Relaxed structures from a DFT study of interstitial Hf at the Lomer edge dislocation in Si (Fd-3m)

They can include metastable forms and reference structures, such as a clean host or a free molecule. Learned potentials proposed many of the starting structures, and made any amorphous part.

The defect in the dipole's cell (HfSi560), relaxed in r2SCAN:
561
Lattice="19.118 -19.3038 -1.9265 19.1181 19.3038 1.9234 0 0 15.3992" pbc="T T T"
Si 17.448 -15.781 0.027
Si 21.28 -15.799 0.017
Si 15.89 -11.676 -0.001
Si 19.63 -11.721 0.002
Si 23.468 -11.717 0.001
Si 12.124 -11.557 -0.002
Si 25.441 -10.362 -0.001
Si 10.191 -10.291 -0.001
Si 14.045 -10.29 -0.001
Si 17.777 -10.311 0
Si 21.548 -10.33 -0.001
Si 8.266 -6.468 0
Si 12.106 -6.469 -0.001
Si 15.813 -6.306 -0.001
Si 19.509 -6.189 -0.002
Si 23.363 -6.165 -0.002
Si 27.285 -6.063 -0.002
Si 31.143 -6.11 -0.003
Si 10.187 -5.234 -0.001
Si 6.484 -5.016 0
Si 13.888 -5.018 -0.001
Si 33.172 -4.873 -0.002
Si 17.561 -4.808 -0.001
Si 21.368 -4.799 -0.002
Si 25.243 -4.739 -0.002
Si 29.216 -4.606 -0.002
Hf 33.81 -1.809 -0.002
Si 9.015 -1.24 -0.001
Si 11.392 -1.243 0
Si 5.455 -0.751 0
Si 14.97 -0.756 -0.001
Si 31.453 -0.766 -0.002
Si 1.627 -0.685 0
Si 18.835 -0.7 -0.001
Si 22.702 -0.658 -0.002
Si 26.643 -0.539 -0.002
Si 36.311 -0.437 -0.004
Si 19.288 -17.149 0.05
Si 18.899 -18.531 1.945
Si 21.425 -14.45 1.943
Si 17.607 -14.445 1.947
Si 19.551 -13.074 1.937
Si 23.414 -13.106 1.933
Si 15.827 -12.986 1.926
Si 10.188 -9.011 1.924
Si 14.041 -9.006 1.924
Si 17.771 -8.977 1.925
Si 21.537 -8.945 1.926
Si 25.426 -8.935 1.927
Si 29.275 -8.949 1.934
Si 8.257 -7.744 1.925
Si 12.118 -7.743 1.924
Si 15.882 -7.617 1.925
Si 19.612 -7.553 1.924
Si 23.451 -7.562 1.925
Si 27.343 -7.495 1.931
Si 10.197 -3.989 1.924
Si 6.594 -3.717 1.925
Si 13.802 -3.718 1.925
Si 17.373 -3.451 1.923
Si 33.166 -3.494 1.934
Si 21.186 -3.429 1.924
Si 25.106 -3.343 1.924
Si 8.513 -2.472 1.924
Si 11.884 -2.474 1.926
Si 5.012 -2.082 1.924
Si 15.391 -2.089 1.924
Si 19.178 -2.043 1.924
Si 23.02 -2.013 1.924
Si 26.985 -1.898 1.929
Si 35.814 -1.785 1.855
Si 7.954 1.907 1.927
Si 12.447 1.903 1.925
Si 3.968 2.045 1.93
Si 16.444 2.032 1.924
Si 20.299 2.066 1.924
Si 24.097 2.109 1.923
Si 34.624 2.138 1.932
Si 27.613 2.498 1.931
Si 31.029 2.454 1.93
Si 10.198 3.12 1.926
Si 6.063 3.358 1.928
Si 14.339 3.352 1.925
Si 18.283 3.449 1.924
Si 22.11 3.471 1.924
Si 25.69 3.738 1.928
Si 32.958 3.701 1.91
Si 29.335 3.979 1.921
Si 8.246 7.484 1.925
Si 12.12 7.487 1.924
Si 16.028 7.582 1.924
Si 19.87 7.577 1.924
Si 23.604 7.635 1.923
Si 27.378 7.747 1.921
Si 10.177 8.921 1.924
Si 14.043 8.94 1.924
Si 17.944 8.971 1.924
Si 21.714 8.999 1.923
Si 25.454 9.013 1.922
Si 23.669 13.004 1.923
Si 19.951 13.134 1.924
Si 16.069 13.157 1.924
Si 18.083 14.529 1.924
Si 21.921 14.506 1.924
Si 29.147 -3.194 1.958
Si 31.287 -2.021 1.98
Si 17.393 -15.832 3.848
Si 15.886 -11.673 3.85
Si 12.124 -11.56 3.847
Si 10.192 -10.293 3.848
Si 12.107 -6.468 3.849
Si 15.815 -6.304 3.849
Si 19.512 -6.186 3.849
Si 23.372 -6.16 3.85
Si 10.187 -5.233 3.85
Si 6.487 -5.018 3.85
Si 13.888 -5.018 3.85
Si 17.563 -4.807 3.848
Si 21.374 -4.798 3.849
Si 9.004 -1.239 3.85
Si 14.969 -0.756 3.849
Si 18.836 -0.7 3.849
Si 22.704 -0.657 3.849
Si 31.925 -0.581 3.816
Si 12.837 0.553 3.85
Si 3.618 0.686 3.85
Si 16.775 0.678 3.849
Si 20.644 0.722 3.849
Si 34.098 0.773 3.817
Si 28.111 1.244 3.843
Si 30.495 1.231 3.85
Si 14.214 4.749 3.85
Si 18.104 4.82 3.849
Si 21.92 4.829 3.849
Si 33.024 5.014 3.836
Si 29.318 5.234 3.843
Si 16.103 6.179 3.849
Si 19.968 6.209 3.849
Si 27.394 6.47 3.845
Si 31.24 6.468 3.844
Si 21.711 10.336 3.848
Si 25.451 10.298 3.848
Si 14.035 10.374 3.849
Si 17.942 10.365 3.847
Si 16.015 11.746 3.845
Si 23.607 11.689 3.847
Si 19.866 11.761 3.846
Si 18.335 15.906 3.835
Si 22.145 15.864 3.847
Si 20.346 17.276 3.846
Si 19.227 -17.208 3.865
Si 21.237 -15.834 3.856
Si 19.63 -11.717 3.859
Si 23.471 -11.712 3.855
Si 25.443 -10.36 3.854
Si 14.042 -10.288 3.85
Si 17.775 -10.311 3.85
Si 21.549 -10.328 3.854
Si 8.268 -6.47 3.85
Si 27.301 -6.063 3.867
Si 31.223 -6.06 3.863
Si 33.287 -4.775 3.892
Si 25.258 -4.737 3.852
Si 29.244 -4.618 3.878
Si 11.384 -1.239 3.85
Si 5.422 -0.752 3.852
Si 1.556 -0.688 3.851
Si 35.966 -0.578 3.854
Si 26.639 -0.537 3.852
Si 7.554 0.555 3.851
Si 24.512 0.776 3.85
Si 10.194 4.58 3.851
Si 6.176 4.753 3.854
Si 25.599 5.036 3.852
Si 8.232 6.041 3.853
Si 12.152 6.042 3.851
Si 23.671 6.324 3.85
Si 12.081 11.79 3.866
Si 18.858 -18.568 5.774
Si 17.575 -14.477 5.773
Si 21.408 -14.466 5.773
Si 19.529 -13.096 5.773
Si 23.402 -13.117 5.772
Si 15.821 -12.987 5.774
Si 10.19 -9.014 5.774
Si 14.04 -9.004 5.774
Si 17.771 -8.975 5.774
Si 21.543 -8.937 5.774
Si 25.431 -8.933 5.78
Si 29.29 -8.934 5.78
Si 8.259 -7.746 5.775
Si 12.117 -7.742 5.774
Si 15.883 -7.615 5.774
Si 19.613 -7.552 5.774
Si 23.457 -7.557 5.775
Si 27.349 -7.496 5.786
Si 10.189 -3.988 5.774
Si 6.58 -3.716 5.774
Si 13.798 -3.716 5.774
Si 17.377 -3.451 5.773
Si 21.2 -3.427 5.773
Si 25.143 -3.335 5.774
Si 33.459 -3.319 5.772
Si 29.286 -3.115 5.773
Si 8.502 -2.472 5.774
Si 11.877 -2.473 5.775
Si 4.987 -2.088 5.774
Si 15.392 -2.09 5.774
Si 19.185 -2.043 5.774
Si 23.039 -2.011 5.774
Si 35.58 -1.988 5.751
Si 27.038 -1.89 5.774
Si 31.552 -1.893 5.769
Si 7.943 1.904 5.776
Si 12.445 1.903 5.774
Si 3.946 2.036 5.777
Si 16.443 2.031 5.774
Si 20.298 2.066 5.774
Si 24.093 2.11 5.775
Si 34.518 2.098 5.76
Si 27.618 2.48 5.77
Si 31.005 2.472 5.77
Si 10.193 3.118 5.775
Si 6.048 3.352 5.775
Si 14.338 3.351 5.774
Si 18.282 3.449 5.774
Si 22.107 3.473 5.774
Si 25.696 3.727 5.773
Si 32.924 3.724 5.769
Si 29.314 3.988 5.768
Si 8.245 7.482 5.781
Si 12.123 7.489 5.776
Si 16.029 7.582 5.774
Si 19.87 7.578 5.773
Si 23.603 7.636 5.775
Si 27.379 7.745 5.771
Si 10.175 8.917 5.784
Si 14.047 8.943 5.776
Si 17.945 8.973 5.773
Si 21.714 9 5.773
Si 25.455 9.012 5.772
Si 23.674 13.003 5.773
Si 19.961 13.136 5.767
Si 16.1 13.153 5.765
Si 18.096 14.532 5.76
Si 21.926 14.504 5.769
Si 19.227 -17.208 7.682
Si 17.393 -15.832 7.698
Si 21.236 -15.835 7.689
Si 15.885 -11.674 7.698
Si 19.63 -11.718 7.688
Si 23.467 -11.716 7.692
Si 12.124 -11.56 7.701
Si 25.439 -10.368 7.695
Si 10.192 -10.294 7.7
Si 14.042 -10.288 7.697
Si 17.774 -10.311 7.697
Si 21.549 -10.329 7.692
Si 8.268 -6.469 7.699
Si 12.107 -6.468 7.699
Si 15.816 -6.304 7.699
Si 19.517 -6.185 7.698
Si 23.382 -6.157 7.698
Si 27.331 -6.035 7.698
Si 31.26 -6.029 7.697
Si 10.187 -5.233 7.7
Si 6.487 -5.018 7.699
Si 13.889 -5.017 7.699
Si 17.566 -4.807 7.698
Si 21.38 -4.797 7.698
Si 25.272 -4.732 7.698
Si 33.329 -4.726 7.697
Si 29.292 -4.572 7.698
Si 8.999 -1.239 7.699
Si 11.38 -1.239 7.699
Si 5.411 -0.756 7.7
Si 14.968 -0.757 7.698
Si 1.54 -0.695 7.699
Si 18.838 -0.7 7.699
Si 22.709 -0.657 7.698
Si 35.906 -0.649 7.697
Si 26.651 -0.537 7.698
Si 31.956 -0.541 7.697
Si 7.546 0.553 7.699
Si 12.836 0.552 7.699
Si 3.606 0.68 7.699
Si 16.775 0.678 7.698
Si 20.646 0.722 7.698
Si 24.517 0.775 7.698
Si 34.095 0.777 7.697
Si 28.114 1.248 7.697
Si 30.498 1.247 7.698
Si 10.192 4.578 7.699
Si 6.168 4.747 7.7
Si 14.214 4.749 7.699
Si 18.105 4.82 7.699
Si 21.918 4.83 7.699
Si 25.602 5.029 7.698
Si 33.014 5.023 7.697
Si 29.312 5.232 7.697
Si 8.226 6.035 7.701
Si 12.152 6.041 7.7
Si 16.104 6.179 7.699
Si 19.967 6.211 7.699
Si 23.674 6.32 7.698
Si 27.391 6.47 7.698
Si 31.23 6.471 7.697
Si 21.712 10.339 7.696
Si 25.452 10.297 7.698
Si 14.046 10.378 7.7
Si 17.946 10.366 7.697
Si 23.609 11.688 7.697
Si 12.105 11.809 7.711
Si 16.024 11.751 7.697
Si 19.868 11.765 7.694
Si 18.289 15.887 7.695
Si 22.116 15.857 7.698
Si 20.31 17.268 7.696
Si 18.898 -18.532 9.602
Si 21.423 -14.453 9.603
Si 17.607 -14.446 9.6
Si 19.55 -13.075 9.609
Si 23.412 -13.11 9.613
Si 15.826 -12.987 9.622
Si 10.189 -9.011 9.624
Si 14.042 -9.006 9.623
Si 17.773 -8.977 9.622
Si 21.539 -8.944 9.619
Si 25.428 -8.937 9.614
Si 29.289 -8.936 9.614
Si 8.258 -7.744 9.624
Si 12.119 -7.743 9.624
Si 15.884 -7.617 9.623
Si 19.614 -7.554 9.621
Si 23.454 -7.562 9.619
Si 27.347 -7.498 9.609
Si 10.189 -3.987 9.624
Si 6.58 -3.716 9.624
Si 13.798 -3.716 9.623
Si 17.377 -3.451 9.623
Si 21.2 -3.427 9.623
Si 25.143 -3.335 9.622
Si 33.458 -3.319 9.623
Si 29.286 -3.115 9.622
Si 8.502 -2.471 9.624
Si 11.878 -2.473 9.624
Si 4.987 -2.088 9.625
Si 15.392 -2.09 9.623
Si 19.185 -2.043 9.623
Si 23.039 -2.011 9.622
Si 35.579 -1.988 9.643
Si 27.038 -1.89 9.622
Si 31.552 -1.893 9.626
Si 7.943 1.903 9.622
Si 12.445 1.902 9.623
Si 3.945 2.035 9.622
Si 16.443 2.031 9.623
Si 20.298 2.066 9.623
Si 24.093 2.11 9.622
Si 34.518 2.098 9.634
Si 27.618 2.48 9.625
Si 31.005 2.472 9.625
Si 10.194 3.117 9.623
Si 6.047 3.35 9.622
Si 14.339 3.351 9.624
Si 18.283 3.449 9.623
Si 22.107 3.473 9.623
Si 25.696 3.728 9.623
Si 32.924 3.723 9.625
Si 29.314 3.988 9.626
Si 8.247 7.482 9.623
Si 12.125 7.489 9.623
Si 16.031 7.582 9.624
Si 19.87 7.579 9.624
Si 23.602 7.637 9.621
Si 27.379 7.745 9.624
Si 10.179 8.918 9.623
Si 14.05 8.943 9.623
Si 17.946 8.975 9.624
Si 21.713 9.003 9.622
Si 25.455 9.012 9.623
Si 23.675 13.002 9.623
Si 19.968 13.127 9.624
Si 16.103 13.154 9.624
Si 18.104 14.518 9.624
Si 21.925 14.5 9.623
Si 19.288 -17.151 11.497
Si 17.448 -15.781 11.519
Si 21.279 -15.801 11.529
Si 15.89 -11.676 11.548
Si 19.63 -11.722 11.543
Si 23.467 -11.718 11.543
Si 12.124 -11.557 11.549
Si 25.441 -10.364 11.542
Si 10.191 -10.292 11.549
Si 14.045 -10.29 11.548
Si 17.777 -10.312 11.547
Si 21.548 -10.331 11.545
Si 8.267 -6.469 11.549
Si 12.107 -6.468 11.548
Si 15.815 -6.306 11.547
Si 19.513 -6.188 11.547
Si 23.371 -6.163 11.544
Si 27.3 -6.065 11.528
Si 31.222 -6.061 11.532
Si 10.187 -5.234 11.549
Si 6.486 -5.017 11.549
Si 13.889 -5.019 11.547
Si 17.563 -4.808 11.547
Si 21.374 -4.799 11.546
Si 33.286 -4.775 11.502
Si 25.257 -4.739 11.542
Si 29.243 -4.62 11.516
Si 9.004 -1.239 11.548
Si 11.384 -1.24 11.549
Si 5.421 -0.752 11.548
Si 14.969 -0.757 11.548
Si 1.556 -0.688 11.548
Si 18.836 -0.7 11.548
Si 22.704 -0.657 11.547
Si 35.965 -0.579 11.539
Si 26.639 -0.537 11.544
Si 7.554 0.555 11.548
Si 12.837 0.552 11.548
Si 3.618 0.685 11.549
Si 16.775 0.678 11.548
Si 20.644 0.722 11.547
Si 24.512 0.776 11.546
Si 30.495 1.231 11.545
Si 10.194 4.578 11.547
Si 6.174 4.75 11.544
Si 14.215 4.749 11.548
Si 18.105 4.82 11.548
Si 21.92 4.829 11.548
Si 25.598 5.037 11.543
Si 8.229 6.036 11.544
Si 12.153 6.041 11.547
Si 16.104 6.179 11.548
Si 19.967 6.21 11.549
Si 23.671 6.325 11.545
Si 21.712 10.337 11.55
Si 25.451 10.298 11.548
Si 14.046 10.378 11.548
Si 23.608 11.689 11.548
Si 12.104 11.808 11.536
Si 22.116 15.856 11.549
Si 31.924 -0.581 11.579
Si 34.097 0.772 11.577
Si 28.111 1.244 11.551
Si 33.023 5.014 11.558
Si 29.318 5.234 11.552
Si 27.394 6.47 11.55
Si 31.24 6.467 11.55
Si 17.946 10.366 11.551
Si 16.024 11.751 11.551
Si 19.868 11.764 11.553
Si 18.289 15.887 11.552
Si 20.31 17.268 11.55
Si 29.147 -3.195 13.437
Si 31.288 -2.021 13.415
Si 19.1 -18.397 13.474
Si 17.603 -14.46 13.473
Si 21.419 -14.457 13.472
Si 19.545 -13.081 13.472
Si 23.411 -13.11 13.472
Si 15.83 -12.989 13.473
Si 10.188 -9.01 13.474
Si 14.042 -9.006 13.473
Si 17.772 -8.978 13.473
Si 21.538 -8.945 13.471
Si 25.425 -8.937 13.469
Si 29.274 -8.95 13.46
Si 8.257 -7.744 13.474
Si 12.119 -7.743 13.473
Si 15.883 -7.617 13.473
Si 19.613 -7.554 13.472
Si 23.451 -7.562 13.47
Si 27.342 -7.496 13.464
Si 10.197 -3.989 13.474
Si 6.594 -3.716 13.474
Si 13.802 -3.719 13.472
Si 17.373 -3.452 13.472
Si 33.167 -3.494 13.46
Si 21.186 -3.43 13.472
Si 25.106 -3.344 13.47
Si 8.512 -2.472 13.474
Si 11.884 -2.474 13.472
Si 5.011 -2.082 13.476
Si 15.392 -2.089 13.473
Si 19.178 -2.044 13.473
Si 23.02 -2.013 13.472
Si 26.985 -1.898 13.466
Si 35.814 -1.786 13.539
Si 7.954 1.906 13.471
Si 12.447 1.903 13.473
Si 3.968 2.044 13.469
Si 16.444 2.031 13.473
Si 20.299 2.066 13.473
Si 24.097 2.109 13.473
Si 34.623 2.138 13.461
Si 27.613 2.498 13.463
Si 31.029 2.454 13.465
Si 10.198 3.119 13.472
Si 6.062 3.357 13.47
Si 14.34 3.352 13.473
Si 18.283 3.449 13.473
Si 22.109 3.472 13.473
Si 25.69 3.738 13.467
Si 32.958 3.701 13.484
Si 29.335 3.979 13.474
Si 8.245 7.48 13.467
Si 12.122 7.488 13.471
Si 16.029 7.582 13.474
Si 19.87 7.578 13.474
Si 23.604 7.635 13.473
Si 27.378 7.747 13.474
Si 10.174 8.916 13.463
Si 14.046 8.942 13.472
Si 17.945 8.973 13.475
Si 21.714 8.999 13.474
Si 25.454 9.013 13.474
Si 23.673 13.003 13.473
Si 19.961 13.135 13.48
Si 16.1 13.153 13.483
Si 18.096 14.532 13.487
Si 21.925 14.504 13.477
Si 7.573 0.558 15.399
Si 12.839 0.553 15.398
Si 3.663 0.693 15.4
Si 16.775 0.678 15.398
Si 20.643 0.722 15.398
Si 24.513 0.772 15.398
Si 34.356 0.862 15.397
Si 28.076 1.276 15.397
Si 30.448 1.272 15.397
Si 10.194 4.579 15.398
Si 14.214 4.749 15.398
Si 6.175 4.751 15.398
Si 18.105 4.82 15.398
Si 21.921 4.829 15.398
Si 25.601 5.033 15.397
Si 33.022 5.021 15.397
Si 29.319 5.231 15.397
Si 8.231 6.041 15.397
Si 12.151 6.042 15.398
Si 16.103 6.179 15.399
Si 19.968 6.209 15.398
Si 23.673 6.322 15.398
Si 27.396 6.468 15.397
Si 31.237 6.47 15.397
Si 21.711 10.337 15.399
Si 25.45 10.299 15.398
Si 14.035 10.374 15.398
Si 17.942 10.365 15.401
Si 16.015 11.746 15.403
Si 23.607 11.69 15.398
Si 12.08 11.79 15.382
Si 19.866 11.761 15.401
Si 18.335 15.906 15.413
Si 22.145 15.864 15.4
Si 20.346 17.276 15.4
